Calculated properties

crystal  space group  lab value  functional  remark  TO phonon wavenumber at the Brillouin zone centre [cm^-1]
F6 Rb2 Zr1  P-3m1  -  r²SCANh  the highest polar mode's  505
niningerite (MgS)  -  zone-centre TO phonon = 251 cm⁻¹ (NaCl type)  PBE+D3  -  253
Cu2CoSnS4  I-42m  -  r²SCAN+rVV10  the highest polar mode's  350
rock-salt NaBr  Fm-3m  zone-centre TO phonon = 133 cm⁻¹ (300 K, absorption spectra)  vdW-DF-cx  -  140
rock-salt EuTe  Fm-3m  zone-centre TO phonon = 111.7 cm⁻¹ (2 K, IR measurements)  vdW-DF3-opt2  -  120
Bi1 I1 Te1  P3m1  -  DFT (r2SCAN)  the highest polar mode's  150
olivine LiNiPO4  -  -  PBE+D3  D3 may have made this false; the highest polar mode's  1082
NaI  Fm-3m  zone-centre TO phonon = 117 cm⁻¹ (infrared reflectivity oscillator fit)  vdW-DF-cx  -  122
c-BP  -  zone-centre TO phonon = 823 cm⁻¹ (sphalerite)  revPBE+D3  -  838
Cs2SnI6 double perovskite  -  -  revPBE  the highest polar mode's  145
rutile MnF2  -  -  r²SCAN+U  the highest polar mode's  358
delafossite CuInO2  -  -  revPBE  the highest polar mode's  561